{"formula": "NiPd5", "sg": "R32", "xc": "DFT-HSE06", "magnetic moment per atom [μB/atom]": 0.5}
{"formula": "LaAs5", "sg": "P21/m", "case": "Pb substituting for As (5-fold site), 1 in 30", "xc": "r2SCAN+SOC", "remark": "doubtful: it includes the strain energy of another functional's geometry", "substitution energy E_sub [eV]": 0.7}
{"formula": "NbRu5NiAl5", "sg": "I-4m2", "case": "neutral Ru vacancy (next to 6 Al, 2 Nb and 6 Ru), 24-atom cell, from the pure elements", "xc": "PET-OMAD-S (machine-learned potential)", "defect formation energy [eV]": 2.0}
{"formula": "Rh5V3", "sg": "Amm2", "xc": "optB86b-vdW", "remark": "doubtful: it includes the strain energy of another functional's geometry", "ΔHf [eV per atom]": -0.4}
{"formula": "anti-rutile Ti2N(001)", "case": "7.5 Å thick film", "xc": "PET-OMat-S (machine-learned potential)", "surface energy γ [J m⁻²]": 2.6}
{"formula": "AcOH(110)", "sg": "F-43m", "case": "10.3 Å thick film", "xc": "SCAN", "remark": "doubtful: it includes the strain energy of another functional's geometry", "surface energy γ [J m⁻²]": 0.8}
{"formula": "MnGeTe3", "sg": "R-3", "case": "atomically thin sheet, 2L", "xc": "r2SCAN+rVV10", "cleavage energy [J m⁻²]": 0.4}
{"formula": "Ni3MnSe4", "sg": "P-43m", "case": "S dopant on a Se site (S_Se), 1 out of 16", "xc": "DFT-HSE06", "substitution energy E_sub [eV]": -0.3}
{"formula": "RhCoV6", "sg": "Pm-3", "xc": "MS0", "DOS near EF (about ±0.4 eV) [states/eV per atom]": 0.871}
{"formula": "CoSeS", "sg": "P3m1", "case": "atomically thin sheet, thickness 1 layer", "xc": "DFT-HSE06", "remark": "doubtful", "work function φ [eV]": 5.9}
{"formula": "WBa3O6", "sg": "C2/m", "case": "H dopant on an O site (H_O) (3-fold site), 1 out of 24", "xc": "DFT-HSE06", "remark": "doubtful: it includes the strain energy of another functional's geometry", "substitution energy E_sub [eV]": 4.8}
{"formula": "W3Ti2C2N3", "sg": "P3m1", "case": "neutral N vacancy (V_N) (site 3 of 3), 40-site supercell, all Δμ = 0 relative to the elemental phases", "xc": "DFT-PBEsol", "defect formation energy [eV]": 3.6}
{"formula": "NiCoZr2Ge2", "sg": "Pmc21", "xc": "DFT-HSE06", "cell volume per atom [A^3/atom]": 15}
{"formula": "ZrVI6", "sg": "P-31m", "xc": "DFT-r2SCAN", "remark": "not the ground state", "largest local spin magnetic moment μ_spin [μ_B]": 2.647}
{"formula": "Mn5WTi4", "sg": "P4/mmm", "xc": "DFT-PBEsol", "elastic stiffness coefficient c13 [GPa]": 103.7, "elastic stiffness coefficient c33 [GPa]": 354.1, "elastic stiffness coefficient c44 [GPa]": 61.74, "largest local spin magnetic moment μ_spin [μ_B]": 0.832, "Poisson's ratio (Voigt–Reuss–Hill average)": 0.308, "polycrystalline P-wave velocity [km s⁻¹]": 6.045}
{"formula": "NaIBr3", "sg": "P-1", "xc": "DFT-r2SCAN", "remark": "doubtful: it includes the strain energy of another functional's geometry", "ΔHf [eV per atom]": -0.9}